## thermal ALD of Ni2Si on Ni-terminated δ-Ni2Si(100) (axes b < a < c) from NiCp2, then SiH4, doses: 10 Pa for 2 s then 100 Pa for 10 s, with 5 s purges
a mean-field microkinetic model on r²SCAN+rVV10//rev-vdW-DF2 (worse than guessing on published processes) results
remark: this model missed its lab check; the model has no sink for the precursor's carbon, so any that stays limits growth; saturation is unsure, as dense layers rebuild the surface; no growth of Ni2Si, with solid SiC favoured; that may be false, as this functional puts deposition too far uphill; not yet steady
net number of Ni atoms deposited per unit area per cycle at 200 °C: 0.0052 atoms/nm²
net number of Si atoms deposited per unit area per cycle at 200 °C: 0.010 atoms/nm²

## thermal ALD of NiSi2 on Si-terminated NiSi2(111) using Ni(iPr-dad)2 followed by SiH2I2, doses: 10 Pa for 2 s then 100 Pa for 10 s, with 5 s purges, iPr-dad: 1,4-diisopropyl-1,4-diazabutadiene
a mean-field microkinetic model on RPBE//rev-vdW-DF2 (worse than guessing on published processes) results
remark: this model missed its lab check; growth from the precursor alone may be false; the model has no sink for the precursor's carbon, so any that stays limits growth; some by-products' volatility is assumed; no growth of NiSi2; that may be false, as this functional puts deposition too far uphill
net number of Ni atoms deposited per unit area per cycle at 100 °C: 0.00 atoms/nm²
net number of Si atoms deposited per unit area per cycle at 100 °C: 0.00 atoms/nm²
net number of Ni atoms deposited per unit area per cycle at 200 °C: 0.00 atoms/nm²
net number of Si atoms deposited per unit area per cycle at 200 °C: 0.00 atoms/nm²
net number of Ni atoms deposited per unit area per cycle at 300 °C: 0.00 atoms/nm²
net number of Si atoms deposited per unit area per cycle at 300 °C: 0.00 atoms/nm²

## AB-type thermal ALD of NiSi on the Ni/Si-terminated (111) face of NiSi (A = CpNi(allyl), B = Si2H6), doses: 10 Pa for 2 s then 100 Pa for 10 s, with 5 s purges
a mean-field microkinetic model on r²SCAN+rVV10//rev-vdW-DF2 (worse than guessing on published processes) results
remark: this model missed its lab check; the model has no sink for the precursor's carbon, so any that stays limits growth; no growth of NiSi, with solid SiC favoured; that may be false, as this functional puts deposition too far uphill; not yet steady
net number of Ni atoms deposited per unit area per cycle at 100 °C: 0.0059 atoms/nm²
net number of Si atoms deposited per unit area per cycle at 100 °C: 0.00 atoms/nm²